{"compound": "tetragonal ThCr2Ge2", "space_group": "I4/mmm", "system": "at 7.5 GPa", "method": "optB86b-vdW", "density of states N(E) averaged over approximately EF ± 0.2 eV [states/eV per atom]": 0.806, "largest local spin magnetic moment μ_spin [μB]": 2.217}